Calculations on the reaction O-H* + Hf(NMe2)4 → O-Hf(NMe2)3* + HNMe2 (Hf(NMe2)4 = tetrakis(dimethylamido)hafnium) at a full inhibitor layer of benzotriazole (bound by benzotriazole + OH* → C6H4N3* + H2O; 2.1 per nm²) on OH-terminated amorphous SiO2 (4.1 OH nm⁻²) (cell footprint 1.45 nm²) with rev-vdW-DF2//r²SCAN+rVV10 (remark: not checked against measurements; one patch of a glass that a learned potential made; the slab has a lower form) yield a transition-state energy (relative to the separated reactants) of -0.06 eV, an activation barrier (from the adsorbed state) of 0.72 eV, a reaction energy (from the separated reactants to the adsorbed products) of -1.73 eV and a reaction energy (from the separated reactants to the separated products) of -1.20 eV. With ωB97X-D3(BJ), we obtain for the reaction NbI5(g) + Si2H6(g) → Nb(SiH3)I4(g) + SiH3I(g) a reaction entropy at 298 K and 1 bar of 11.1 J/(mol K) and a zero-point contribution to the reaction enthalpy of 3.6 kJ/mol. With LAK on r²SCAN geometries, we obtain for interstitial H (charge 0; as H on metal; nearest metals Zn at 1.8 Å, In at 2.1 Å, In at 2.7 Å, Ga at 3.2 Å and In at 3.5 Å) in a-InGaZnO4 (cooling rate 270 K/ps) (remark: not checked against measurements; a learned potential made the glass; the structure isn't a minimum in HSE06; this form is never the stable one in HSE06) a standard deviation of the whole ESR pattern from In, Ga and H hyperfine splittings of 28.1 mT, a standard deviation of the whole ESR pattern from In, Ga and H hyperfine splittings (without the nucleus that adds most) of 14.9 mT and a participation ratio of the spin (as a share of a cell of about 170 atoms) of 0.049. Calculations on the etch step (*N)2(*NH)SiF + HF(g) → (*N)2SiF2···*NH2 (HF adding across the Si-N back bond (to *NH); biaxially strained by +4%) on NH2/NH-terminated β-Si3N4(0001) (6.0 NH2/nm², 6.0 NH/nm²) (computational cell spanning 1.62 nm² in the surface plane) with r²SCAN+rVV10 yield a change in the cell's outward dipole (with the products adsorbed, from the surface before the step) of -0.15 e Å.